Relaxed structures from a DFT study of Rh on C's site in C (Fd-3m)

They can include metastable forms and reference structures, such as a clean host or a free molecule. Learned potentials proposed many of the starting structures, and made any amorphous part.

A periodic cell (C215Rh, charge -1), relaxed in HSE06:
216
Lattice="0 0 10.6793 0 -10.6793 0 10.6793 0 0" pbc="T T T"
C 4.275 -6.945 0.306
C 1.955 -4.625 0.306
C 7.583 -10.253 0.445
C 0.443 -10.233 0.444
C 4.011 -10.244 0.443
C 2.235 -8.469 0.447
C 9.346 -8.457 0.444
C 0.431 -6.664 0.447
C 7.574 -6.681 0.443
C 5.799 -4.905 0.447
C 9.336 -4.888 0.443
C 3.995 -3.101 0.447
C 7.564 -3.112 0.444
C 2.219 -1.326 0.443
C 5.787 -1.336 0.444
C 9.326 -1.317 0.445
C 5.858 -8.528 0.452
C 0.372 -3.042 0.452
Rh 3.115 -5.785 1.092
C 3.123 -9.353 1.337
C 6.716 -9.386 1.333
C 10.226 -9.353 1.336
C 4.989 -7.659 1.32
C 1.312 -7.588 1.349
C 8.46 -7.568 1.336
C 6.683 -5.793 1.337
C 10.226 -5.777 1.337
C 4.918 -3.982 1.349
C 8.45 -4.002 1.336
C 1.241 -3.911 1.32
C 3.107 -2.216 1.337
C 6.683 -2.217 1.336
C 10.193 -2.184 1.333
C 4.898 -0.45 1.336
C 1.332 -0.44 1.336
C 8.455 -0.445 1.333
C 2.226 -10.236 2.227
C 5.795 -10.247 2.226
C 9.341 -10.238 2.225
C 0.427 -8.473 2.225
C 4.021 -8.474 2.223
C 7.577 -8.465 2.226
C 5.804 -6.691 2.223
C 9.343 -6.674 2.227
C 0.426 -4.878 2.223
C 7.566 -4.896 2.227
C 2.209 -3.096 2.223
C 5.803 -3.096 2.225
C 9.332 -3.104 2.226
C 0.435 -1.323 2.226
C 4.004 -1.334 2.227
C 7.568 -1.332 2.225
C 2.135 -6.765 2.323
C 4.096 -4.804 2.323
C 4.9 -9.356 3.117
C 1.334 -9.35 3.119
C 8.459 -9.347 3.118
C 3.109 -7.587 3.131
C 6.686 -7.57 3.117
C 10.229 -7.566 3.119
C 1.313 -5.791 3.131
C 4.918 -5.778 3.131
C 8.455 -5.785 3.118
C 3.121 -3.982 3.131
C 6.68 -4.004 3.119
C 10.223 -4 3.117
C 1.33 -2.214 3.117
C 4.896 -2.22 3.119
C 8.45 -2.222 3.118
C 3.115 -0.445 3.118
C 6.677 -0.45 3.118
C 10.232 -0.441 3.118
C 0.444 -10.234 4.008
C 4.008 -10.24 4.009
C 7.566 -10.236 4.005
C 2.231 -8.473 4.022
C 5.788 -8.458 4.004
C 9.345 -8.456 4.008
C 0.427 -6.669 4.022
C 4.005 -6.675 4.003
C 7.57 -6.678 4.009
C 2.225 -4.895 4.003
C 5.804 -4.9 4.022
C 9.339 -4.892 4.009
C 0.442 -3.112 4.004
C 3.999 -3.096 4.022
C 7.564 -3.114 4.008
C 2.222 -1.329 4.009
C 5.786 -1.336 4.008
C 9.343 -1.333 4.005
C 3.115 -9.354 4.903
C 6.677 -9.347 4.894
C 10.236 -9.343 4.896
C 1.334 -7.565 4.899
C 4.896 -7.566 4.893
C 8.458 -7.566 4.897
C 3.115 -5.785 4.893
C 6.684 -5.785 4.904
C 10.225 -5.784 4.903
C 1.334 -4.004 4.893
C 4.896 -4.004 4.899
C 8.451 -4.003 4.897
C 3.115 -2.216 4.904
C 6.673 -2.227 4.896
C 10.232 -2.223 4.894
C 1.334 -0.442 4.897
C 4.896 -0.448 4.897
C 8.455 -0.445 4.895
C 2.226 -10.235 5.788
C 5.787 -10.237 5.783
C 9.346 -10.234 5.784
C 0.447 -8.453 5.787
C 4.007 -8.457 5.785
C 7.568 -8.457 5.783
C 2.226 -6.674 5.785
C 5.787 -6.677 5.785
C 9.344 -6.673 5.788
C 0.443 -4.893 5.785
C 4.004 -4.896 5.785
C 7.566 -4.896 5.788
C 2.223 -3.113 5.785
C 5.783 -3.116 5.787
C 9.342 -3.113 5.783
C 0.443 -1.332 5.783
C 4.003 -1.334 5.788
C 7.564 -1.336 5.784
C 1.336 -9.341 6.675
C 4.899 -9.349 6.669
C 8.457 -9.345 6.673
C 3.117 -7.565 6.675
C 6.68 -7.568 6.669
C 10.238 -7.564 6.675
C 1.335 -5.783 6.675
C 4.895 -5.787 6.675
C 8.455 -5.785 6.668
C 3.113 -4.005 6.675
C 6.672 -4.006 6.675
C 10.23 -4.001 6.669
C 1.331 -2.22 6.669
C 4.894 -2.228 6.675
C 8.452 -2.224 6.673
C 3.115 -0.445 6.668
C 6.675 -0.448 6.673
C 10.234 -0.442 6.673
C 0.446 -10.229 7.563
C 4.007 -10.245 7.552
C 7.567 -10.237 7.562
C 2.229 -8.455 7.565
C 5.792 -8.462 7.556
C 9.35 -8.454 7.563
C 0.445 -6.671 7.565
C 4.008 -6.678 7.565
C 7.575 -6.676 7.552
C 2.222 -4.892 7.565
C 5.785 -4.899 7.565
C 9.334 -4.893 7.552
C 0.438 -3.108 7.556
C 4.001 -3.115 7.565
C 7.56 -3.116 7.562
C 2.223 -1.324 7.552
C 5.784 -1.34 7.562
C 9.342 -1.333 7.562
C 3.122 -9.365 8.435
C 4.907 -7.577 8.441
C 8.461 -7.567 8.448
C 6.695 -5.792 8.435
C 10.214 -5.777 8.435
C 1.323 -3.993 8.441
C 8.449 -4.002 8.448
C 3.107 -2.204 8.435
C 4.898 -0.451 8.448
C 1.332 -0.439 8.448
C 6.68 -9.35 8.45
C 10.238 -9.341 8.454
C 1.341 -7.559 8.464
C 3.115 -5.785 8.461
C 4.889 -4.01 8.464
C 6.671 -2.229 8.454
C 10.229 -2.219 8.45
C 8.455 -0.445 8.452
C 2.227 -10.237 9.338
C 5.793 -10.249 9.338
C 9.347 -10.232 9.341
C 0.449 -8.45 9.348
C 4.016 -8.499 9.309
C 7.579 -8.463 9.338
C 5.829 -6.686 9.309
C 9.342 -6.673 9.338
C 0.401 -4.884 9.309
C 7.567 -4.896 9.338
C 2.214 -3.071 9.309
C 5.781 -3.119 9.348
C 9.33 -3.107 9.338
C 0.437 -1.321 9.338
C 4.003 -1.333 9.338
C 7.562 -1.338 9.341
C 2.236 -6.663 9.358
C 3.994 -4.906 9.358
C 4.916 -9.372 10.229
C 8.462 -9.35 10.231
C 1.339 -9.347 10.235
C 3.16 -7.63 10.209
C 6.703 -7.586 10.229
C 10.233 -7.561 10.235
C 4.96 -5.83 10.209
C 8.455 -5.785 10.232
C 1.27 -5.74 10.209
C 6.677 -4.009 10.235
C 10.207 -3.984 10.229
C 3.07 -3.94 10.209
C 1.314 -2.197 10.229
C 4.891 -2.223 10.235
C 8.447 -2.219 10.231
C 6.68 -0.453 10.231
C 3.115 -0.445 10.232
C 10.229 -0.437 10.231

A periodic cell (C215Rh, net moment 1 μB), relaxed in HSE06:
216
Lattice="0 0 10.6793 0 -10.6793 0 10.6793 0 0" pbc="T T T"
C 4.009 -10.261 0.42
C 0.446 -10.232 0.446
C 7.57 -10.238 0.442
C 5.812 -8.459 0.42
C 9.34 -8.454 0.439
C 2.224 -8.449 0.436
C 0.396 -6.67 0.396
C 4 -6.674 0.436
C 7.565 -6.674 0.441
C 5.783 -4.895 0.446
C 9.333 -4.888 0.438
C 2.22 -4.846 0.396
C 0.438 -3.103 0.438
C 4.004 -3.11 0.439
C 7.562 -3.114 0.443
C 2.224 -1.336 0.441
C 5.788 -1.34 0.442
C 9.343 -1.332 0.443
C 3.133 -9.38 1.309
C 6.687 -9.353 1.331
C 10.232 -9.344 1.334
C 4.931 -7.582 1.309
C 8.453 -7.564 1.332
C 1.277 -7.542 1.277
C 6.676 -5.785 1.335
C 10.212 -5.773 1.323
C 3.093 -5.726 1.277
C 1.323 -3.982 1.323
C 4.894 -4.002 1.334
C 8.449 -3.999 1.332
C 3.115 -2.223 1.332
C 6.676 -2.226 1.333
C 10.229 -2.219 1.332
C 4.903 -0.458 1.331
C 1.335 -0.447 1.335
C 8.456 -0.447 1.333
C 1.983 -6.433 1.983
C 4.155 -8.605 2.117
C 5.818 -10.268 2.226
C 2.229 -10.246 2.229
C 9.342 -10.237 2.224
C 7.569 -8.457 2.224
C 0.436 -8.449 2.224
C 5.796 -6.678 2.229
C 9.338 -6.671 2.221
C 4 -4.886 2.224
C 7.565 -4.891 2.224
C 0.396 -4.846 2.22
C 2.221 -3.109 2.221
C 5.787 -3.113 2.224
C 9.331 -3.102 2.224
C 0.441 -1.336 2.224
C 4.007 -1.339 2.224
C 7.57 -1.341 2.225
Rh 3.04 -7.49 3.04
C 1.309 -9.38 3.133
C 4.938 -9.388 3.108
C 8.456 -9.347 3.115
C 6.682 -7.567 3.117
C 10.229 -7.563 3.113
C 4.931 -5.758 3.133
C 8.453 -5.782 3.115
C 1.277 -5.727 3.093
C 3.113 -4 3.113
C 6.686 -3.993 3.117
C 10.209 -3.979 3.111
C 1.332 -2.223 3.115
C 4.897 -2.226 3.115
C 8.452 -2.222 3.114
C 3.118 -0.452 3.117
C 6.691 -0.462 3.114
C 10.222 -0.457 3.117
C 0.42 -10.261 4.009
C 4.009 -10.249 4.009
C 7.57 -10.239 4.006
C 5.799 -8.458 4.009
C 9.343 -8.456 4.006
C 0.436 -6.674 4
C 7.569 -6.674 4.007
C 2.224 -4.886 4
C 5.812 -4.87 4.009
C 9.34 -4.889 4.004
C 0.44 -3.11 4.004
C 4.006 -3.113 4.006
C 7.57 -3.109 4.005
C 2.224 -1.339 4.007
C 5.79 -1.34 4.006
C 9.339 -1.34 4.005
C 2.117 -8.605 4.155
C 4.155 -6.567 4.155
C 3.108 -9.388 4.938
C 10.225 -9.351 4.901
C 6.681 -9.348 4.898
C 1.309 -7.583 4.931
C 4.939 -7.558 4.938
C 8.456 -7.565 4.897
C 3.133 -5.758 4.931
C 6.687 -5.781 4.903
C 10.232 -5.784 4.894
C 1.334 -4.002 4.894
C 4.901 -3.995 4.901
C 8.455 -4.002 4.897
C 3.115 -2.226 4.897
C 6.678 -2.225 4.897
C 10.232 -2.225 4.897
C 1.331 -0.458 4.903
C 4.898 -0.452 4.898
C 8.455 -0.448 4.897
C 2.226 -10.268 5.818
C 5.787 -10.236 5.787
C 9.341 -10.238 5.789
C 0.42 -8.459 5.812
C 4.009 -8.458 5.799
C 7.57 -8.456 5.79
C 2.229 -6.678 5.796
C 5.818 -6.676 5.818
C 9.342 -6.674 5.787
C 0.446 -4.895 5.783
C 4.009 -4.87 5.812
C 7.57 -4.891 5.788
C 2.224 -3.113 5.787
C 5.789 -3.111 5.789
C 9.345 -3.115 5.785
C 0.442 -1.34 5.788
C 4.007 -1.34 5.79
C 7.565 -1.336 5.786
C 1.331 -9.353 6.687
C 4.898 -9.348 6.681
C 8.455 -9.347 6.678
C 3.118 -7.567 6.682
C 6.691 -7.564 6.691
C 10.222 -7.566 6.686
C 1.335 -5.785 6.676
C 4.903 -5.781 6.687
C 8.456 -5.783 6.676
C 3.117 -3.993 6.686
C 6.677 -4.004 6.677
C 10.234 -4.004 6.673
C 1.333 -2.226 6.676
C 4.897 -2.225 6.678
C 8.455 -2.225 6.675
C 3.114 -0.462 6.691
C 6.676 -0.446 6.676
C 10.233 -0.447 6.677
C 0.442 -10.238 7.57
C 4.007 -10.239 7.57
C 7.565 -10.236 7.565
C 2.224 -8.457 7.569
C 5.79 -8.456 7.57
C 9.339 -8.455 7.57
C 0.441 -6.674 7.565
C 4.007 -6.674 7.569
C 7.57 -6.675 7.57
C 2.224 -4.891 7.565
C 5.788 -4.891 7.57
C 9.344 -4.893 7.562
C 0.443 -3.114 7.562
C 4.005 -3.109 7.57
C 7.565 -3.114 7.565
C 2.225 -1.341 7.57
C 5.786 -1.336 7.565
C 9.344 -1.335 7.565
C 10.229 -5.781 8.449
C 1.332 -3.999 8.449
C 3.115 -9.347 8.456
C 6.678 -9.347 8.455
C 10.232 -9.346 8.455
C 1.332 -7.564 8.453
C 4.897 -7.565 8.456
C 8.452 -7.564 8.452
C 3.115 -5.782 8.453
C 6.676 -5.783 8.456
C 4.897 -4.002 8.455
C 8.453 -4.003 8.453
C 3.114 -2.222 8.452
C 6.675 -2.225 8.455
C 10.233 -2.224 8.453
C 1.333 -0.447 8.456
C 4.897 -0.448 8.455
C 8.455 -0.446 8.455
C 2.224 -10.237 9.342
C 5.789 -10.238 9.341
C 9.345 -10.235 9.344
C 0.44 -8.454 9.339
C 4.006 -8.456 9.343
C 7.57 -8.455 9.339
C 2.221 -6.671 9.338
C 5.787 -6.674 9.342
C 9.331 -6.673 9.331
C 0.438 -4.888 9.333
C 4.004 -4.889 9.339
C 7.562 -4.893 9.343
C 2.224 -3.102 9.331
C 5.785 -3.115 9.344
C 9.342 -3.112 9.342
C 0.443 -1.332 9.343
C 4.005 -1.34 9.339
C 7.565 -1.335 9.344
C 4.901 -9.351 10.225
C 1.334 -9.344 10.232
C 8.455 -9.346 10.232
C 3.113 -7.563 10.229
C 6.686 -7.566 10.222
C 10.209 -7.561 10.209
C 1.323 -5.773 10.212
C 4.894 -5.784 10.232
C 8.449 -5.781 10.229
C 3.111 -3.979 10.209
C 6.673 -4.004 10.234
C 10.229 -4 10.229
C 1.332 -2.219 10.229
C 4.897 -2.225 10.232
C 8.453 -2.224 10.233
C 3.117 -0.457 10.222
C 6.677 -0.447 10.233
C 10.234 -0.443 10.234

A periodic cell (C215Rh, charge +1), relaxed in HSE06:
216
Lattice="0 0 10.6793 0 -10.6793 0 10.6793 0 0" pbc="T T T"
C 4.163 -6.832 0.287
C 2.067 -4.737 0.287
C 0.441 -10.238 0.444
C 4.007 -10.239 0.442
C 7.571 -10.241 0.444
C 2.226 -8.469 0.446
C 5.817 -8.487 0.438
C 9.341 -8.459 0.444
C 0.431 -6.673 0.446
C 7.57 -6.677 0.442
C 5.799 -4.896 0.446
C 9.339 -4.892 0.442
C 0.412 -3.082 0.438
C 4.003 -3.101 0.446
C 7.568 -3.111 0.444
C 2.222 -1.33 0.442
C 5.789 -1.332 0.444
C 9.338 -1.328 0.444
C 3.115 -9.353 1.335
C 6.69 -9.359 1.334
C 10.219 -9.359 1.336
C 1.295 -7.605 1.347
C 4.935 -7.605 1.323
C 8.455 -7.567 1.335
Rh 3.115 -5.785 1.335
C 6.683 -5.785 1.335
C 10.226 -5.785 1.335
C 1.295 -3.964 1.323
C 4.935 -3.964 1.347
C 8.455 -4.002 1.335
C 3.115 -2.216 1.335
C 6.69 -2.21 1.336
C 10.219 -2.21 1.334
C 1.332 -0.445 1.335
C 4.898 -0.445 1.335
C 8.455 -0.445 1.335
C 2.222 -10.239 2.227
C 5.789 -10.238 2.225
C 9.338 -10.241 2.226
C 0.413 -8.487 2.232
C 4.003 -8.469 2.223
C 7.568 -8.459 2.225
C 5.799 -6.673 2.223
C 9.339 -6.677 2.227
C 0.431 -4.896 2.223
C 7.57 -4.892 2.227
C 2.226 -3.101 2.223
C 5.817 -3.082 2.232
C 9.341 -3.111 2.225
C 0.441 -1.332 2.225
C 4.007 -1.33 2.227
C 7.571 -1.328 2.226
C 2.067 -6.832 2.383
C 4.162 -4.737 2.383
C 1.327 -9.359 3.123
C 4.896 -9.349 3.116
C 8.453 -9.348 3.117
C 6.679 -7.566 3.116
C 10.22 -7.572 3.123
C 8.455 -5.785 3.118
C 6.689 -3.997 3.123
C 10.23 -4.003 3.116
C 1.333 -2.221 3.116
C 4.902 -2.21 3.123
C 8.456 -2.222 3.117
C 3.115 -0.445 3.118
C 6.678 -0.443 3.117
C 10.231 -0.447 3.117
C 3.103 -7.605 3.155
C 1.295 -5.796 3.155
C 4.935 -5.773 3.155
C 3.127 -3.964 3.155
C 0.44 -10.241 4.01
C 4.005 -10.238 4.009
C 7.564 -10.234 4.006
C 2.218 -8.487 4.037
C 5.785 -8.455 4.005
C 9.338 -8.46 4.01
C 0.412 -6.681 4.037
C 4.003 -6.673 4.019
C 7.568 -6.675 4.009
C 2.226 -4.896 4.019
C 5.817 -4.888 4.037
C 9.341 -4.894 4.009
C 0.445 -3.115 4.005
C 4.011 -3.082 4.037
C 7.571 -3.11 4.01
C 2.224 -1.332 4.009
C 5.79 -1.328 4.01
C 9.345 -1.335 4.006
C 3.114 -9.359 4.91
C 6.675 -9.345 4.895
C 10.231 -9.347 4.898
C 1.327 -7.572 4.909
C 4.896 -7.566 4.899
C 8.453 -7.567 4.898
C 3.115 -5.785 4.903
C 6.69 -5.784 4.91
C 10.219 -5.786 4.91
C 1.333 -4.003 4.899
C 4.902 -3.997 4.909
C 8.456 -4.002 4.898
C 3.116 -2.21 4.91
C 6.678 -2.222 4.898
C 10.234 -2.225 4.895
C 1.332 -0.447 4.898
C 4.897 -0.443 4.898
C 8.455 -0.445 4.896
C 2.224 -10.241 5.791
C 5.786 -10.234 5.784
C 9.343 -10.236 5.786
C 0.44 -8.46 5.792
C 4.005 -8.459 5.788
C 7.564 -8.456 5.784
C 2.222 -6.677 5.79
C 5.789 -6.675 5.788
C 9.338 -6.676 5.791
C 0.441 -4.894 5.788
C 4.007 -4.892 5.79
C 7.571 -4.894 5.791
C 2.224 -3.111 5.788
C 5.79 -3.11 5.792
C 9.345 -3.113 5.784
C 0.443 -1.335 5.784
C 4.006 -1.328 5.791
C 7.566 -1.334 5.786
C 1.332 -9.348 6.677
C 4.897 -9.348 6.673
C 8.455 -9.346 6.675
C 3.115 -7.567 6.675
C 6.678 -7.567 6.673
C 10.231 -7.567 6.677
C 1.332 -5.785 6.675
C 4.898 -5.785 6.675
C 8.455 -5.785 6.675
C 3.115 -4.002 6.675
C 6.678 -4.002 6.677
C 10.231 -4.002 6.673
C 1.332 -2.222 6.673
C 4.897 -2.222 6.677
C 8.455 -2.224 6.675
C 3.115 -0.445 6.675
C 6.676 -0.445 6.675
C 10.233 -0.445 6.675
C 0.443 -10.234 7.565
C 4.006 -10.241 7.558
C 7.566 -10.236 7.563
C 2.224 -8.459 7.561
C 5.79 -8.46 7.558
C 9.345 -8.456 7.565
C 0.441 -6.675 7.561
C 4.007 -6.677 7.559
C 7.571 -6.676 7.558
C 2.222 -4.892 7.559
C 5.789 -4.894 7.561
C 9.338 -4.894 7.558
C 0.44 -3.11 7.558
C 4.005 -3.111 7.561
C 7.564 -3.113 7.565
C 2.224 -1.328 7.558
C 5.786 -1.335 7.565
C 9.343 -1.334 7.563
C 3.116 -9.359 8.44
C 4.903 -7.572 8.44
C 3.115 -5.785 8.446
C 6.69 -5.786 8.44
C 10.219 -5.784 8.44
C 1.327 -3.997 8.44
C 3.114 -2.21 8.44
C 6.678 -9.348 8.451
C 10.234 -9.345 8.454
C 1.333 -7.566 8.45
C 8.457 -7.567 8.451
C 4.896 -4.003 8.45
C 8.453 -4.002 8.451
C 6.675 -2.225 8.454
C 10.231 -2.222 8.451
C 1.332 -0.443 8.451
C 4.897 -0.447 8.451
C 8.455 -0.445 8.453
C 2.224 -10.238 9.34
C 5.79 -10.241 9.339
C 9.345 -10.234 9.343
C 0.445 -8.455 9.344
C 4.011 -8.487 9.312
C 7.572 -8.46 9.339
C 2.226 -6.673 9.33
C 5.817 -6.681 9.312
C 9.341 -6.675 9.34
C 0.413 -4.888 9.312
C 4.003 -4.896 9.33
C 7.568 -4.894 9.34
C 2.218 -3.082 9.312
C 5.785 -3.115 9.344
C 9.338 -3.11 9.339
C 0.44 -1.328 9.339
C 4.005 -1.332 9.34
C 7.564 -1.335 9.343
C 4.903 -9.359 10.227
C 1.333 -9.349 10.233
C 8.457 -9.348 10.232
C 3.127 -7.605 10.194
C 6.689 -7.572 10.227
C 10.23 -7.566 10.233
C 1.295 -5.773 10.194
C 4.935 -5.796 10.194
C 8.455 -5.785 10.231
C 3.103 -3.964 10.194
C 6.679 -4.003 10.233
C 10.22 -3.997 10.227
C 1.327 -2.21 10.227
C 4.896 -2.221 10.233
C 8.453 -2.222 10.232
C 3.115 -0.445 10.231
C 6.678 -0.447 10.232
C 10.231 -0.443 10.232

A periodic cell (C215Rh, charge +1), relaxed in HSE06:
216
Lattice="0 0 10.6793 0 -10.6793 0 10.6793 0 0" pbc="T T T"
C 4.011 -10.266 0.41
C 0.444 -10.234 0.443
C 7.571 -10.239 0.438
C 2.226 -8.452 0.429
C 5.816 -8.46 0.41
C 9.341 -8.454 0.439
C 0.412 -6.667 0.41
C 4.003 -6.675 0.429
C 7.567 -6.673 0.439
C 2.217 -4.861 0.41
C 5.784 -4.894 0.443
C 9.337 -4.889 0.438
C 0.439 -3.107 0.438
C 4.004 -3.111 0.439
C 7.564 -3.114 0.441
C 2.224 -1.337 0.439
C 5.789 -1.341 0.438
C 9.344 -1.334 0.441
C 3.126 -9.384 1.292
C 6.689 -9.351 1.325
C 10.23 -9.345 1.331
C 1.294 -7.552 1.292
C 4.934 -7.575 1.292
C 8.454 -7.564 1.33
C 6.678 -5.782 1.331
C 10.219 -5.776 1.325
C 3.102 -5.743 1.292
C 1.326 -3.989 1.325
C 4.896 -4 1.331
C 8.452 -4.001 1.33
C 3.114 -2.224 1.33
C 6.677 -2.226 1.33
C 10.23 -2.222 1.33
C 4.902 -0.459 1.325
C 1.333 -0.448 1.331
C 8.456 -0.448 1.33
C 4.162 -8.611 2.065
C 2.066 -6.516 2.065
C 5.816 -10.266 2.216
C 2.226 -10.248 2.224
C 9.341 -10.238 2.222
C 0.43 -8.452 2.224
C 7.569 -8.456 2.22
C 5.798 -6.675 2.224
C 9.339 -6.671 2.22
C 0.412 -4.861 2.216
C 4.003 -4.88 2.224
C 7.567 -4.89 2.222
C 2.222 -3.109 2.22
C 5.788 -3.111 2.222
C 9.337 -3.107 2.222
C 0.44 -1.337 2.222
C 4.007 -1.339 2.22
C 7.57 -1.341 2.222
C 1.294 -9.384 3.125
C 4.934 -9.384 3.101
C 8.454 -9.347 3.113
Rh 3.114 -7.564 3.113
C 6.682 -7.564 3.113
C 10.225 -7.564 3.113
C 8.454 -5.781 3.113
C 1.294 -5.743 3.101
C 4.934 -5.744 3.125
C 3.114 -3.995 3.113
C 6.689 -3.989 3.114
C 10.219 -3.989 3.112
C 1.331 -2.224 3.113
C 4.897 -2.224 3.113
C 8.454 -2.224 3.113
C 3.114 -0.453 3.113
C 6.689 -0.459 3.112
C 10.219 -0.459 3.114
C 0.412 -10.266 4.009
C 4.003 -10.248 4.001
C 7.567 -10.238 4.003
C 5.798 -8.452 4.001
C 9.339 -8.456 4.005
C 0.43 -6.675 4.001
C 7.569 -6.671 4.005
C 2.226 -4.88 4.001
C 5.816 -4.861 4.009
C 9.341 -4.89 4.003
C 0.44 -3.111 4.003
C 4.007 -3.109 4.005
C 7.57 -3.107 4.004
C 2.222 -1.339 4.005
C 5.788 -1.337 4.003
C 9.337 -1.341 4.004
C 2.066 -8.611 4.16
C 4.162 -6.516 4.16
C 3.102 -9.384 4.933
C 10.219 -9.351 4.9
C 6.678 -9.345 4.894
C 1.294 -7.576 4.933
C 4.934 -7.552 4.933
C 8.454 -7.564 4.896
C 6.689 -5.776 4.9
C 10.23 -5.782 4.894
C 3.126 -5.744 4.933
C 1.333 -4 4.894
C 4.902 -3.989 4.9
C 8.456 -4.001 4.895
C 3.114 -2.224 4.896
C 6.677 -2.222 4.895
C 10.23 -2.226 4.895
C 1.326 -0.459 4.9
C 4.896 -0.448 4.894
C 8.452 -0.448 4.895
C 2.217 -10.266 5.815
C 5.784 -10.234 5.783
C 9.337 -10.239 5.788
C 0.412 -8.46 5.815
C 4.003 -8.452 5.797
C 7.567 -8.454 5.787
C 2.226 -6.675 5.797
C 5.816 -6.667 5.815
C 9.341 -6.673 5.787
C 0.444 -4.894 5.783
C 4.011 -4.861 5.815
C 7.571 -4.889 5.788
C 2.224 -3.111 5.787
C 5.789 -3.107 5.788
C 9.344 -3.114 5.784
C 0.439 -1.341 5.788
C 4.004 -1.337 5.787
C 7.564 -1.334 5.784
C 1.326 -9.351 6.687
C 4.896 -9.345 6.677
C 8.452 -9.346 6.676
C 3.114 -7.564 6.681
C 6.689 -7.563 6.687
C 10.219 -7.565 6.687
C 1.333 -5.782 6.677
C 4.902 -5.776 6.687
C 8.456 -5.781 6.676
C 3.115 -3.989 6.687
C 6.677 -4.001 6.676
C 10.233 -4.004 6.673
C 1.332 -2.226 6.676
C 4.896 -2.222 6.676
C 8.454 -2.224 6.674
C 3.113 -0.459 6.687
C 6.674 -0.445 6.673
C 10.231 -0.447 6.676
C 0.439 -10.239 7.569
C 4.004 -10.238 7.566
C 7.564 -10.235 7.562
C 2.222 -8.456 7.568
C 5.788 -8.454 7.566
C 9.337 -8.455 7.569
C 0.44 -6.673 7.566
C 4.007 -6.671 7.568
C 7.57 -6.673 7.569
C 2.224 -4.89 7.566
C 5.789 -4.889 7.569
C 9.344 -4.892 7.562
C 0.443 -3.114 7.562
C 4.005 -3.107 7.569
C 7.565 -3.113 7.564
C 2.223 -1.341 7.569
C 5.786 -1.334 7.562
C 9.342 -1.335 7.564
C 3.114 -9.347 8.452
C 6.677 -9.346 8.45
C 10.23 -9.346 8.454
C 1.331 -7.564 8.452
C 4.897 -7.564 8.452
C 8.454 -7.564 8.452
C 3.114 -5.781 8.452
C 6.677 -5.781 8.454
C 10.23 -5.781 8.45
C 1.332 -4.001 8.45
C 4.897 -4.001 8.454
C 8.454 -4.003 8.452
C 3.114 -2.224 8.452
C 6.675 -2.224 8.452
C 10.232 -2.224 8.452
C 1.332 -0.448 8.454
C 4.896 -0.448 8.45
C 8.454 -0.446 8.452
C 2.224 -10.238 9.339
C 5.789 -10.239 9.335
C 9.344 -10.235 9.343
C 0.44 -8.454 9.339
C 4.007 -8.456 9.337
C 7.57 -8.455 9.336
C 2.222 -6.671 9.337
C 5.788 -6.673 9.339
C 9.337 -6.673 9.336
C 0.439 -4.889 9.335
C 4.004 -4.89 9.339
C 7.564 -4.892 9.343
C 2.223 -3.107 9.336
C 5.786 -3.114 9.343
C 9.342 -3.113 9.341
C 0.443 -1.334 9.343
C 4.005 -1.341 9.336
C 7.565 -1.335 9.341
C 4.902 -9.351 10.218
C 1.333 -9.345 10.228
C 8.456 -9.346 10.229
C 3.114 -7.564 10.224
C 6.689 -7.565 10.217
C 10.219 -7.563 10.217
C 1.326 -5.776 10.217
C 4.896 -5.782 10.228
C 8.452 -5.781 10.229
C 3.113 -3.989 10.217
C 6.674 -4.004 10.232
C 10.231 -4.001 10.229
C 1.332 -2.222 10.229
C 4.897 -2.226 10.229
C 8.454 -2.224 10.231
C 3.115 -0.459 10.217
C 6.677 -0.447 10.229
C 10.233 -0.445 10.232
